* VTaS5 (Pm): PET-OMAD-S (machine-learned potential) lowest zone-centre optic mode frequency (negative when imaginary) -37.34 cm⁻¹
* ZnPbS2 (R3m): PET-MAD-S 1.6 (machine-learned potential) lowest zone-centre optic mode frequency (negative when imaginary) -41.62 cm⁻¹
* chalcopyrite silver aluminium selenide (I-42d): r2SCAN lowest zone-centre optic mode frequency (negative when imaginary) 27.80 cm⁻¹
* LuSiGeNbO8 (I-4m2), at 8 gigapascals: PBE lowest zone-centre optic mode frequency (negative when imaginary) 68.31 cm⁻¹, ε_∞ (isotropic average) 4.628, orientationally averaged refractive index in the long-wavelength limit 2.151, Δn (n_e − n_o) 0.083
* NiCu2S3 (P-6m2): SevenNet-0 (machine-learned potential) lowest zone-centre optic mode frequency (negative when imaginary) -102.3 cm⁻¹
* gamma-P3N5 (Imm2), -3.6% biaxial strain in the (001) plane, other dimensions held: LDA lowest zone-centre optic mode frequency (negative when imaginary) 280.2 cm⁻¹, ε_∞ (isotropic average) 5.360, orientationally averaged refractive index in the long-wavelength limit 2.315
* TlBiS2 (thallium bismuth sulfide) (R-3m), under uniaxial strain of -3.6% in the [11-20] direction, other dimensions fixed: LDA lowest zone-centre optic mode frequency (negative when imaginary) 52.57 cm⁻¹
* trigonal Te (P3121), +1% biaxial strain in the (0001) plane: PBE+D4 lowest zone-centre optic mode frequency (negative when imaginary) 81.79 cm⁻¹
* silicon-XII: spline MEAM (force field) (remark: doubtful: this method may have relaxed the cell to another structure than the given one) lowest zone-centre optic mode frequency (negative when imaginary) 281.9 cm⁻¹
* MoAlN2 (R-3m): PET-OMAD-S (machine-learned potential) lowest zone-centre optic mode frequency (negative when imaginary) 255.6 cm⁻¹
* HfCl4 (P2/c): rev-vdW-DF2 lowest zone-centre optic mode frequency (negative when imaginary) 38.39 cm⁻¹
* Sr3Zr3Sn2C2 (P-4m2): PET-MAD-S 1.6 (machine-learned potential) lowest zone-centre optic mode frequency (negative when imaginary) -316.1 cm⁻¹
* SnSi2Ge3 (Imm2), +0.5% uniaxial deformation along [001]: GFN1-xTB (tight binding) lowest zone-centre optic mode frequency (negative when imaginary) 51.88 cm⁻¹
* SnGeTe2, 2D sheet, both in-plane lattice constants changed by +4%: PET-MAD-S 1.6 (machine-learned potential) (remark: doubtful: it relaxed to a cell whose proportions differ from the given one's by over 8%) lowest zone-centre optic mode frequency (negative when imaginary) 53.05 cm⁻¹
* ferroelectric sodium nitrite, +1.6% uniaxial deformation along [001]: PBEsol lowest zone-centre optic mode frequency (negative when imaginary) 128.4 cm⁻¹, ε_∞ (isotropic average) 2.272, orientationally averaged refractive index in the long-wavelength limit 1.507; vs lab value: unstrained NaNO2 (orthorhombic, Imm2): refractive index 1.648 (at 589 nm, greatest principal value)
* Lu4PN3 (Pm-3m): PBEsol (remark: doubtful) lowest zone-centre optic mode frequency (negative when imaginary) -35.26 cm⁻¹